Simulation summary

Compound  Symmetry  Theory  Area fraction of {100} facets in the Wulff shape [%]
MoAl12 intermetallic  Im-3  r²SCAN+rVV10  10.6
titanium selenide (Ti7Se)  Fm-3m  DFT (r2SCAN)  20.9